Simulation summary

* SrMg2ScAu4 (R-3m), neutral Sc-on-Au antisite (4-fold site), 32-atom cell, from the pure elements: HSE06 (remark: doubtful: it includes the strain energy of another functional's geometry) formation enthalpy 2.06 eV
* HfTaRu₂ (Fm3̄m): HSE06 computed band gap E_g 0.00 eV
* ScCr2AlS6 (R3): HSE06 computed widest DOS gap near the Fermi level E_F 1.589 eV, computed energy gap between occupied and unoccupied states 1.589 eV, maximum local spin moment 2.987 μB
* Ti2IrGe2 (C2/m): PET-OMat-S (machine-learned potential) lowest zone-center optical phonon frequency (negative if imaginary) 69.45 1/cm
* Fe₁₅Pd (Pm3̄m), neutral vacant Fe site (site 2 of 4), 32-atom supercell: PBEsol near-Fermi-level density of states (DOS, window half-width ≈ 0.4 eV) 1.010 states/eV per atom, spin polarization around the Fermi energy 9.69 %, cell spin magnetic moment 68.03 μB, maximum local spin moment 2.530 μB
* ScFe3 (R-3m), Al substituting for Fe (site 2 of 3), 11.1% Al: HSE06 near-Fermi-level density of states (DOS, window half-width ≈ 0.4 eV) 0.556 states/eV per atom, spin polarization around the Fermi energy -40.24 %, cell spin magnetic moment 18.2 μB, maximum local spin moment 3.123 μB
* La₂Rh₄AlGe₃ (P4̄m2), neutral vacant Rh site (site 1 of 3), 30-site supercell, all Δμ = 0 relative to the elemental phases: PET-OMat-S (machine-learned potential) formation enthalpy 1.91 eV
* hexagonal Mn₃Sn, substitutional Li impurity at the Sn site, 1/6 substitution: r²SCAN (remark: doubtful: the cell may not be fully relaxed) ΔE_sub 1.59 eV
* RbKCd₂As₂ (P3̄m1): HSE06 lattice parameter along the a axis 4.553 Å, cell length c 10.54 Å, mass density 4.383 g/cc, mean nearest-neighbour (NN) spacing 2.990 Å, mean interatomic distance between arsenic and its 3 nearest neighbouring atoms 2.629 Å
* Mg2Si (P4/nmm), neutral Si vacancy, 24-atom cell: r²SCAN average displacement of first-nearest-neighbor atoms away from the defect site 0.089 Å, maximum displacement of a host atom from its unrelaxed position 0.229 Å
* (001)-oriented uranium dodecaboride surface (Fm3̄m), 7.4 Å thick: HSE06 (remark: doubtful: it includes the strain energy of another functional's geometry) surface energy σ 4.32 J/m^2
* indium phosphate (I4̄), neutral vacant P site, 30-atom supercell: HSE06 (remark: doubtful) computed widest DOS gap near the Fermi level E_F 2.165 eV; vs measured: undoped InPO4 (orthorhombic, Cmcm): band gap = 4.5 eV